Computed values

Q: What does r2SCAN+rVV10 give for the reaction In-O + H2O → In-OH + H-O of one molecule with one In-O bond in vitreous In₂O₃ (at one 2.19 Å bond picked as typical, with the attacked In bonded to 6 O, and the leaving O to 4 In at angles of 98°, 106° and 108° to the bond, in the product) (remark: a learned potential made the glass; other bonds change too; the molecule falls apart with no barrier; the attacked bond doesn't fully break)?
A: The leaving-group distance d(In–O_lg) at the attacked In is 2.24 Å, the In–O distance (attacked atom to the molecule's O) is 2.58 Å, the separation of the migrating hydrogen from the molecule-derived oxygen is 2.98 Å and the r(leaving O···transferred H) is 0.99 Å.